Simulation summary

Compound & Space group & Functional & Result \\
\hline
ZnFeZr$_{2}$ & #123 & r2SCAN & Zr 4d PDOS per atom integrated over occupied states 3.3; barycentre of the filled part of the Zr 4d band referenced to the Fermi energy -1.91 eV; Fe 3d PDOS per atom integrated over occupied states 6.9; barycentre of the filled part of the Fe 3d band referenced to the Fermi energy -1.77 eV; Zn 3d PDOS per atom integrated over occupied states 9.9; barycentre of the filled part of the Zn 3d band referenced to the Fermi energy -7.22 eV \\
Sr2Pt3GeSi4 & P-4m2 & r2SCAN & R(450 nm) 48 %; R(550 nm) 57 %; R(633 nm) 61 %; R(650 nm) 62 % \\
fassinaite (Pb$_{2}$CO$_{6}$S$_{2}$) & - & r2SCAN & average Bader volume per Pb atom 21.6 Å3; average Bader volume per C atom 3.0 Å3; average Bader volume per S atom 16.7 Å3; average Bader volume per O atom 14.3 Å3 \\
Sn$_{3}$Zr$_{4}$Sc$_{2}$N$_{3}$ & #15 & r2SCAN & mean atomic volume 17.2 Å^3/atom \\
AgCrSnSe4 & Imma & r2SCAN & Ag 4d PDOS per atom integrated over occupied states 9.8; centre of gravity of the occupied Ag 4d states with respect to the top of the valence band -3.42 eV; Cr 3d PDOS per atom integrated over occupied states 4.7; centre of gravity of the occupied Cr 3d states with respect to the top of the valence band -2.16 eV; Sn 5s PDOS per atom integrated over occupied states 1.3; centre of gravity of the occupied Sn 5s states with respect to the top of the valence band -7.71 eV \\
ZrY$_{2}$Si$_{2}$ & #127 & r2SCAN & Si–Si nearest-neighbor distance 2.45 Å; distance between the nearest zirconium and silicon atoms 2.91 Å; distance between the nearest yttrium and silicon atoms 2.97 Å \\
full-Heusler AlMnCo$_{2}$ & - & r2SCAN & absorptive part of the interband relative permittivity at 0.5 eV 56; absorptive part of the interband relative permittivity at 0.75 eV 30; absorptive part of the interband relative permittivity at 1 eV 23; absorptive part of the interband relative permittivity at 1.25 eV 20; absorptive part of the interband relative permittivity at 1.5 eV 20; absorptive part of the interband relative permittivity at 2 eV 15 \\
AlAu$_{4}$Mg$_{2}$Sc & #166 & r2SCAN & unscreened Drude plasma frequency ħω_p 5.87 eV; minimum unscreened plasma energy over polarizations 5.63 eV; lowest plasmon energy 11.95 eV; LSPR quality factor −ε′/ε″ (λ = 633 nm) 0.72; solar absorptance of an opaque sample 27 %; visible light transmittance of a 10 nm film 23 % \\